Calculated properties

formula & space group & functional & remark & result \\
\hline
orthorhombic CrPdFe$_{2}$Ni$_{2}$ & Imm2 & PET-OMat-S (machine-learned potential) & not the ground state & volume 12 Å3/atom \\
cubic aluminum orthoarsenate & F$\bar{4}$3m & PET-MAD-S 1.6 (machine-learned potential) & - & longitudinal sound velocity v$_{l}$ (polycrystalline) 8.315 km/s; transverse sound velocity v$_{t}$ of the polycrystalline aggregate 3.839 km/s; Debye characteristic temperature from elastic data 475.8 K \\